- hexagonal lanthanum sesquioxide (P3̄m1, No. 164), Hf–N complex (Hf_La–N_O), q = -2, 4-fold coordinated O site, C1 symmetry (nearly Cs): HSE06 at r²SCAN's lattice length of the defect's N-Hf bond 2.009 Å